{"formula": "60 nm of Ge with 2×10¹⁹ cm⁻³ P on 1×10¹⁶ cm⁻³ Ga, after 30 s at 633 °C", "xc": "VASP (LDA)", "active surface doping concentration [10¹⁹ cm⁻³]": 1.91}
{"formula": "Si:P (34 nm, 1×10²¹ cm⁻³) on Si:B (5×10¹⁸ cm⁻³) annealed 0.003 s at 1130 °C", "xc": "r2SCAN solubility by mass action in a pair-diffusion simulation", "active surface doping concentration [10¹⁹ cm⁻³]": 23.7}
{"formula": "30 nm of Si with 1×10²¹ cm⁻³ As on 1×10¹⁸ cm⁻³ B, after 0.024 s at 1250 °C with 0.8 times the interstitials", "xc": "r2SCAN solubility by mass action in a pair-diffusion simulation", "active surface doping concentration [10¹⁹ cm⁻³]": 18.7}
{"formula": "80 nm P-doped Ge (5×10¹⁹ cm⁻³) on Al-doped Ge (1×10¹⁶ cm⁻³) after annealing at 560 °C for 1000 s", "xc": "VASP (LDA)", "active surface doping concentration [10¹⁹ cm⁻³]": 1.80}